First-principles data

At the RPBE level, a Sb monomer at a close-packed step on Ir(100) (remark: the same calculation in r2SCAN+rVV10 missed its lab check on barriers) shows a diffusion barrier for hops on the terrace above the step of 0.969 eV, an E_a for hopping along the step foot of 0.589 eV, an activation energy for hopping down over the step edge, starting at the upper edge of 1.165 eV and an excess energy of the hop-down transition state over the terrace-hop transition state of 0.169 eV.